First-principles data

Within LDA, MnAu3 (100) (space group I4/mmm) (6.0 Å slab) is found to have a near-Fermi-level density of states (DOS, window half-width ≈ 0.2 eV) of 0.464 states/eV per atom and a max. atomic spin moment ms of 4.276 Bohr magnetons.

Within LDA, C15 TiCr2 is found to have a near-Fermi-level density of states (DOS, window half-width ≈ 0.4 eV) of 0.650 states/eV per atom.